{"compound": "cubic IrAl", "space_group": "Pm-3m, cubic", "system": "freestanding 1.06 nm thick membrane with (110) surface orientation, made, 5 atomic planes, ordered array of 7.9 Cl adatoms per nm² on the upper surface, at 300 K, current flow in the [001] direction", "method": "r²SCAN", "remark": "not checked against measurements; the adsorbed atoms are so close that they probably repel and overlap", "width-normalized ballistic conductance at ΔEF = -0.2 eV [G₀/nm]": 9.91, "width-normalized ballistic conductance at ΔEF = -0.1 eV [G₀/nm]": 9.42, "width-normalized ballistic conductance at ΔEF = +0.1 eV [G₀/nm]": 8.71, "width-normalized ballistic conductance at ΔEF = +0.2 eV [G₀/nm]": 7.85}
{"compound": "O2 as a molecular interstitial in a low-density model of amorphous InGaZnO4 at 4.75 g/cm³", "system": "cavity-adjacent position occupied in the 0 charge state by spin-triplet O2, both O atoms uncoordinated by metal, εF at the CBM, chemical potential taken from O2 gas", "method": "HSE06 (relaxed in HSE06)", "remark": "a learned potential made the glass; not checked against measurements, and a related check on crystals missed; without dispersion; one site in one model", "formation energy of the defect in the -1 charge state [eV]": -0.06, "formation energy of the defect in the -2 charge state [eV]": 0.10}
{"compound": "reaction Ru(CH2CHCHCH2)(PhEt)* → Ru(CH2CHCHCH)(PhEt)* + H* on Ru(0001) precovered with 0.6 PhEt per nm²", "system": "1.59 nm² cell, PhEt: ethylbenzene", "method": "RPBE//rev-vdW-DF2", "remark": "it binds differently on the clean surface", "TS energy shift, covered minus clean surface, gas-referenced [eV]": 0.39}
{"compound": "CHCHC* → CHC* + CH* reaction on silicon-terminated PtSi(011) (axes b < a < c)", "method": "harmonic transition-state theory on r²SCAN+rVV10//rev-vdW-DF2", "remark": "the same calculation in rev-vdW-DF2 missed its lab check on barriers", "200 °C forward rate constant, log10(k/s⁻¹)": -6.2, "300 °C forward rate constant, log10(k/s⁻¹)": -2.6, "400 °C forward rate constant, log10(k/s⁻¹)": 0.0}
{"compound": "amorphous In-Ga-Zn oxide (In:Ga:Zn = 1:3:2)", "system": "H atom (of a hydroxyl; nearest O at 0.973 and 2.19 Å; its O has Ga at 1.86 Å (which has 4 O), In at 2.13 Å (5 O)) at interstitial H (charge +1; as a hydroxyl; nearest metals Ga at 2.3 Å, Zn at 2.7 Å, In at 2.7 Å, Ga at 2.9 Å and In at 2.9 Å)", "method": "LAK on r²SCAN geometries", "remark": "such values missed their lab check, which had only other elements; a learned potential made the glass", "²H quadrupole coupling constant C_Q [MHz]": 0.272, "ηQ": 0.07}
{"compound": "slab model of the orthorhombic Pca21 ZrO2 (101) surface (free-standing, 10 cation layers)", "system": "polar along c, both faces bare and identified by their as-cleaved polarity", "method": "one-shot HSE06 on r²SCAN+rVV10 orbitals and geometries", "remark": "not checked against measurements", "relative energy of the parent bulk polymorph, referenced to bulk monoclinic P21/c [meV per cation]": 62.4}
{"compound": "amorphous 4:2:3 indium-gallium-zinc oxide", "system": "Ga atom (bonded to 4 O; 2.87 Å from the defect) at an O vacancy (charge 0; the missing O was bonded to 1 In and 2 Ga; nearest metals Ga at 1.5 Å, In at 1.7 Å, Ga at 2.9 Å, In at 3.0 Å and Zn at 3.2 Å)", "method": "HSE06 on r²SCAN geometries", "remark": "such values missed their lab check; a learned potential made the glass", "⁷¹Ga quadrupole coupling constant (C_Q) [MHz]": 36.4}
{"compound": "pristine C54 TiSi2(001)", "system": "F atom (bonded to C; F-C 1.35 Å; one of 3 alike) of intact adsorbed hexafluoroacetylacetone (enol), at a coverage of 0.64/nm²", "method": "PBEsol ΔSCF on r²SCAN+rVV10 geometries", "remark": "not checked against measurements; the thin slab distorts; the surface is metastable, as it has a lower form", "core-level F 1s binding-energy shift (relative to F bonded to C in gaseous Hhfac, 1.32 Å from its heavy neighbour, after adding the adsorbate-free surface's work function) [eV]": -2.51}
{"compound": "gas-phase reaction SiCl2(NMe3) → SiCl2 + NMe3", "method": "a collision-limit estimate on PBE0-D3(BJ)", "remark": "not checked against measurements", "log10 of the upper limit to the high-pressure-limit rate constant (s⁻¹) at 200 °C": 5.5, "log10 of the upper limit to the high-pressure-limit rate constant (s⁻¹) at 300 °C": 7.8, "log10 of the upper limit to the high-pressure-limit rate constant (s⁻¹) at 400 °C": 9.3}
{"compound": "free-standing Hf0.5Zr0.5O2 slab (parent phase: tetragonal P42/nmc, orientation: (110), cation layers: 6)", "system": "indexing basis (a, b, c) = (3.6, 3.6, 5.2) Å, interleaved Hf and Zr planes, ε∥ = -3% (biaxial), both faces bare", "method": "r²SCAN+rVV10", "remark": "not checked against measurements", "relative energy of the identically strained bulk counterpart (unstrained monoclinic P21/c bulk taken as zero) [meV per cation]": 188.8}
{"compound": "N on O's site in amorphous In-Zn oxide (In:Zn = 2:1)", "system": "at an O site originally bonded to In at 2.05 Å, In at 2.10 Å, In at 2.20 Å, In at 2.34 Å, Fermi level at the conduction band minimum, against ½N2 and ½O2", "method": "r²SCAN", "remark": "a learned potential made the glass; not checked against measurements, and a related check on crystals missed; one site in one model; in a larger cell the conduction band may take its electrons", "formation energy of the defect in the -1 charge state [eV]": 5.47}
{"compound": "ceria (CeO2)", "space_group": "Fm-3m, cubic", "system": "fluorine at an interstitial site, atoms exchanged with reservoirs of the pure elements", "method": "r²SCAN with HSE06 band edges", "remark": "a lower state may be missing; not checked against measurements", "defect formation energy E^f for a mid-gap Fermi level [eV]": -1.35, "lowest-formation-energy charge state at midgap [e]": -1}
{"compound": "gaseous SiEt(NMe2)", "system": "name: (dimethylamido)(ethyl)silicon", "method": "ωB97M-V//ωB97X-D3(BJ)", "remark": "more diffuse functions might bind the anion more; the ion is at best metastable", "Si 3p component of the MO hosting the attached electron after geometry relaxation of the anion [%]": 81, "N 2p component of the MO hosting the attached electron after geometry relaxation of the anion [%]": 6, "proportion of the additional electron's orbital in the relaxed negative ion not described by the free atoms' occupied shells [%]": 7, "RMS radius of the excess-electron orbital in the relaxed anion [Å]": 2.5}
{"compound": "capture of a free electron by vapor-phase GaH2(NH3) with dissociation to GaH2⁻ + NH3", "method": "ωB97M-V//ωB97X-D3(BJ)", "remark": "not checked against measurements", "Eth (thermochemical, 0 K) [eV]": -0.52}
{"compound": "Σ3 (112)[1-10] symmetric tilt grain boundary of CsCl-structured RuAl with B in interstitial sites", "system": "areal solute density 1.15 atoms/nm²", "method": "r²SCAN + Landauer transport", "remark": "this method missed its lab check on pure metals' clean boundaries; may not be converged", "solute contribution to the specific grain boundary resistance [fΩ m²]": 0.030, "area-specific resistance [fΩ m²]": 0.685, "mean electron reflectance [%]": 48.3, "Landauer conductance divided by cross-sectional area [×10¹⁵ S/m²]": 0.7045}
{"compound": "[Cu(H2O)6]²⁺ + CH4N2S ⇌ [Cu(CH4N2S)(H2O)5]²⁺ + H2O in water", "system": "ligand, in any protonation state: thiourea", "method": "ωB97M-V/SMD//B3LYP-D4 with no outer waters", "remark": "this method missed its lab check; the method's mean absolute error on like measurements is 8.1 log units; a structure keeps a stray imaginary mode", "log10 of the complex formation constant at 25 °C": 2.6, "ΔrG° at 25 °C [kJ mol⁻¹]": -14.7}